DFT results

With DD-PBE0 on HSE06 geometries, we obtain for La on Al's site in α-Al2O3 (space group R-3c) (charge +2, spin 1, about C1 symmetry, nucleus: O with 3 Al at 1.87 to 1.95 Å, 1 O at 2.10 Å and 1 La at 2.23 Å, 2.1 Å from the atom with the most spin) an isotropic ¹⁷O hyperfine coupling a of -40.2 MHz, an axial ¹⁷O hyperfine coupling b (A∥ = a + 2b) of -31.4 MHz, a quadrupole coupling eQVzz/h of ¹⁷O of -5.58 MHz and a net spin on the atom (in its Voronoi cell) of 0.365 electrons.
Calculations on Mn on Hf's site in monoclinic HfO2 (space group P21/c) (charge +1, spin 2, about C1 symmetry, nucleus: O with 1 Mn at 1.93 Å and 2 Hf at 2.14 to 2.24 Å, 1.93 Å from the atom with the most spin) with DD-PBE0 on HSE06 geometries (remark: the ground state is unsure) yield an isotropic ¹⁷O hyperfine coupling a of -0.81 MHz, an axial ¹⁷O hyperfine coupling b (A∥ = a + 2b) of 4.32 MHz, a quadrupole coupling eQVzz/h of ¹⁷O of -5.14 MHz and a net spin on the atom (in its Voronoi cell) of 0.055 electrons.
With DD-PBE0 on HSE06 geometries, we obtain for the Al_Si–Al_Si pair in α-quartz silicon(IV) oxide (space group P3221, trigonal) (charge -1, spin 1/2, about C1 symmetry, nucleus: O with 2 Al at 1.81 to 1.82 Å, with the most spin) an isotropic ¹⁷O hyperfine coupling a of -57.3 MHz, an axial ¹⁷O hyperfine coupling b (A∥ = a + 2b) of -137 MHz, a quadrupole coupling eQVzz/h of ¹⁷O of -16.2 MHz and a net spin on the atom (in its Voronoi cell) of 0.940 electrons.